When breakdown of CCHCHCHCO already adsorbed on rhodium (100) into CHCHCHC* and CO* is calculated with optB88-vdW//rev-vdW-DF2 (remark: not checked against measurements), the reaction energy relative to isolated adsorbed species, without coadsorbate interactions is -0.71 eV.

When *Mo(CH2CHCHCH2)3 + *O → *Mo(CH2CHCHCH2)2 + *CH2CHCH(CH2)O on Mo(110) is calculated with r²SCAN+rVV10//rev-vdW-DF2 (remark: this method puts whole depositions too far uphill), the reaction energy relative to isolated adsorbed species, without coadsorbate interactions is 1.46 eV.

When the CH3NCH* → CH2NCH* + H* step on the (001) face of Al/Cu-terminated η2-CuAl, indexed with b < c < a is calculated with rev-vdW-DF2 (remark: not checked against measurements), the reaction energy relative to isolated adsorbed species, without coadsorbate interactions is 0.38 eV.

When the reaction H2* + Cl* → HCl* + H* on Al-terminated RuAl(100) precovered with 5.6 Cl per nm² (1.07 nm² cell) is calculated with r²SCAN+rVV10//rev-vdW-DF2 (remark: not checked against measurements; an adsorbed state may be short-lived; the search may have missed a lower arrangement of the layer), the reaction energy relative to isolated adsorbed species, without coadsorbate interactions is 0.40 eV.

We ran RPBE//rev-vdW-DF2 on SiHN(CH3)2* → SiN(CH3)2* + H* on the Mo/Si-terminated (110) surface of tetragonal MoSi2 (remark: not checked against measurements) and found that its reaction energy relative to isolated adsorbed species, without coadsorbate interactions is 0.16 eV.

We ran optB88-vdW//rev-vdW-DF2 on surface decomposition of AlH2Cl* to AlHCl* + H* on the Al termination of NiAl(100) (remark: this method puts whole depositions too far uphill) and found that its reaction energy relative to isolated adsorbed species, without coadsorbate interactions is -0.17 eV.

When the reaction Zr(CH3O)(MeCp)(CH3)* → Zr(CH3O)(CH3)* + (MeCp)* on Si-terminated ZrSi2(021) (axes c < a < b) is calculated with r²SCAN+rVV10//rev-vdW-DF2 (remark: this method puts whole depositions too far uphill), the reaction energy relative to isolated adsorbed species, without coadsorbate interactions is 0.83 eV.

When the etch step (*Si)2(*SiF)SiF → the surface without it + SiF2(g) (SiF2 leaving, with its neighbour's F; biaxially strained by +2%) on silicon (100) surface in the 2×1 reconstruction with one fluorine atom at each end of every dimer (in-plane cell area of 1.23 nm²) is calculated with rev-vdW-DF2//r²SCAN+rVV10 (remark: not checked against measurements; for the first to leave a perfect terrace), the ΔE_rxn to the adsorbed (pre-desorption) products is 4.24 eV.